First-principles data

We ran transition-state theory on rev-vdW-DF2//r²SCAN+rVV10 on (cyclopentadienyl)tris(dimethylamido)hafnium adsorbed on a full inhibitor layer of 1,3-dimethylimidazol-2-ylidene (bound by IMe → C5H7N2* + ½ H2; 3.4 per nm²) on clean (110) surface of tungsten (surface cell area 1.48 nm²) (remark: not checked against measurements; with estimated vibrations) and found that its log10 of the rate constant for non-dissociative desorption in s⁻¹ at 150 °C is 12.0.
When lithium on a lattice site in diamond (carbon) (ground-state structure at each charge state q) is calculated with HSE06, the lowest principal value of the elastic dipole tensor for q = -1, EF = E_VBM (positive = expansive) is 11.0 eV, the elastic dipole P_mid (intermediate eigenvalue, positive for outward expansion of the crystal), charge -1, EF = VBM is 12.8 eV and the elastic dipole tensor, max. principal value (q = -1, EF at VBM, > 0 for expansion) is 24.4 eV.
When a free-standing (0001) film of 3 cation layers cut from wurtzite (P63mc) ZnO (2×2 cell, with 2 × (OH⁻ added on the positive face and H⁺ added on the negative face) per 36 Å² cell) is calculated with r²SCAN+rVV10 (remark: not checked against measurements; sensitive to the arrangement of H; the k-mesh can miss a band edge), the electron affinity E_vac − EC (bulk EC, surface with positive bound polarization charge) is 2.97 eV and the electron affinity of the P− face measured from the bulk EC is 3.80 eV.
We ran RPBE//rev-vdW-DF2 on an adlayer of CH2CHCH2 on the Si termination of MnP-type RhSi(011) in the b < a < c setting (supercell area of 1.58 nm²) (remark: not checked against measurements) and found that its ΔEf per adsorbate at 6.3 nm^-2 vs. CH4(g) and H2(g), mean is 3.84 eV and its ΔEf per adsorbate at 7.6 nm^-2 vs. CH4(g) and H2(g), mean is 4.28 eV.
When the reaction Si-O + HCl → Si-Cl + H-O of one molecule with one Si-O bond in amorphous SiO2 with one OH group to six Si (modelled as Si36O75H6) (at one 1.64 Å bond picked as typical, with the attacked Si bonded to 4 O, and the leaving O to 2 Si at an angle of 132° to the bond) is calculated with PBE0-D3(BJ) on r²SCAN+rVV10 geometries (remark: barely checked against measurements; the glass is a bond-switching model; probably about 0.2 eV too low, to judge by coupled cluster on molecules; the highest of 2 saddles), the activation energy relative to the molecule's lowest-energy state next to the bond is 1.98 eV.
When a Zn atom (with a share of the trapped electrons; neighbours O at 2.01, 2.02 and 2.11 Å; nearest metal Zn at 2.54 Å; 2.5 Å from the defect) at an O vacancy holding one H (charge -1; as H on metal; the missing O was bonded to 1 In and 3 Zn; nearest metals Zn at 1.8 Å, Zn at 2.2 Å, In at 2.3 Å, Zn at 2.5 Å and Zn at 3.1 Å) in amorphous In-Zn mixed oxide with a molar In-to-Zn ratio of 1:5 is calculated with r²SCAN ΔSCF (remark: not checked against measurements; a learned potential made the glass; it may ionize in a larger cell; metals trap two of the electrons, and in HSE06 such forms are almost never as stable as charge +1; without the cell's charged background, about 0.2 eV higher per unit of positive charge), the XPS chemical shift ΔEb of the Zn 2p level relative to its mean in the defect-free film is -0.02 eV.
We ran r2SCAN on an In atom (neighbours O at 2.08, 2.12, 2.19, 2.28, 2.37 and 2.37 Å; nearest metal Zn at 3.13 Å; 2.61 Å from the defect) at interstitial H (charge +1; as a hydroxyl; nearest metals In at 2.6 Å, In at 2.6 Å, Zn at 2.8 Å, In at 2.8 Å and Zn at 3.0 Å) in amorphous InGaZnO4 of low density (4.75 g/cm³) (remark: not checked against measurements; a learned potential made the glass; without the cell's charged background, about 0.2 eV higher per unit of positive charge; with the core hole its sign may differ) and found that its initial-state chemical shift of the In 1s binding energy from its mean in the defect-free film is 0.56 eV and its initial-state contribution to the In 1s binding energy shift, referenced to the same atom with no defect present is 0.36 eV.
When a free pair of neutral yttrium and iridium atoms (lowest electronic state found, head-on collision, vs. center-of-mass energy) is calculated with scalar-relativistic Hartree-Fock (remark: not checked against measurements), the r_min at 300 eV is 0.949 Å, the r_min at 1000 eV is 0.712 Å and the r_min at 3000 eV is 0.522 Å.
We ran r2SCAN on the Σ5 (310)[001] symmetric tilt grain boundary in fcc Ag (pulled along its normal at 0 K with the lateral lattice held, 40-site bicrystal 4.1 Å across at its narrowest with boundaries 13 Å apart, 450 eV cutoff, strain counted from the clean bicrystal's length, tension positive) (remark: not fully relaxed) and found that its tensile stress at 15% strain is 6.1 GPa.
When the gas-phase reaction SiBr → Si + Br is calculated with a collision-limit estimate on CCSD(T)//PBE0-D3(BJ) (remark: not checked against measurements), the log10 k∞ (s⁻¹), upper bound, 200 °C is -24.1, the log10 k∞ (s⁻¹), upper bound, 300 °C is -17.3 and the log10 k∞ (s⁻¹), upper bound, 400 °C is -12.5.
When Al in place of one Ni atom 4.0 Å below the ferromagnetic Ni(111) surface is calculated with rev-vdW-DF2 (remark: this method missed its lab check on pure metals), the formation energy of substitutional Al on the Ni site, referenced to solid Al and ferromagnetic solid Ni is -1.53 eV.
When gaseous AlC2H8N in the saturated vapor over solid Al3(NMe2)3H6 (molecular solid crystallizing in P21/c, primitive cell containing 4 formula units) is calculated with rev-vdW-DF2 (remark: this method missed its lab check on differences between like compounds; melting and decomposition are ignored; this method overstates metal-organics' vapor pressures, on average over tenfold; this functional's sublimation energies depend on the pseudopotentials), the equilibrium mole fraction at the temperature corresponding to a vapor pressure of 1 mmHg is 1.5e-06.
We ran r2SCAN on substitutional carbon on the oxygen site neighboring substitutional carbon on the silicon site in alpha-quartz silica (P3_221) (charge +1, C1 symmetry, local vibrational mode: the highest of 3) and found that its fractional contribution to the mode's kinetic energy from the defect carbon atom whose nearest oxygen neighbour is closer is 0.64, its proportion of the vibrational mode's kinetic energy carried by an O neighbour 1.28 Å away from the C of the defect (greater share of 2 such neighbours) is 0.18, its fraction of the mode's kinetic energy on an O atom 1.28 Å from the defect's C (smaller fraction of 2 such atoms) is 0.13 and its angle of the mode eigenvector to the c axis at the defect carbon atom lying closer to its nearest oxygen neighbour is 77 deg.
When 5-atom Ru cluster on the TiN(111) surface terminated with a monolayer of NH substituting for the next N layer is calculated with r²SCAN+rVV10 (remark: an idealized termination; this method missed its lab check; reactions weren't searched for, so a lower one may exist), the relative energy of the surface-bond-cleaving geometry versus the lowest-lying intact geometry is -1.88 eV.
When an O atom (bonded to 3 Ga; to 1 In and 2 Ga without the defect; 3.06 Å from the defect) at an O vacancy (charge 0; the missing O was bonded to 1 In and 2 Ga; nearest metals Ga at 1.6 Å, Ga at 1.8 Å, In at 2.2 Å, Ga at 3.2 Å and Ga at 3.5 Å) in amorphous In-Ga mixed oxide with a molar In-to-Ga ratio of 1:2 is calculated with HSE06 on r²SCAN geometries (remark: such values missed their lab check; a learned potential made the glass), the NQCC C_Q for ¹⁷O is 5.68 MHz.
When La-doped rutile TiO2 with 2 La replacing Ti and 2 interstitial Li per 8 formula units (lowest arrangement found, stress-free, space group Ima2) is calculated with r²SCAN+rVV10 (remark: not checked against measurements), the average length of the bonds to titanium is 1.885 Å, the shortest Ti bond length is 1.723 Å, the effective coordination number of Ti is 4.5, the greatest distance of any Ti atom from its ideal site is 0.58 Å, the average length of the bonds to lanthanum is 2.388 Å and the shortest La bond length is 2.333 Å.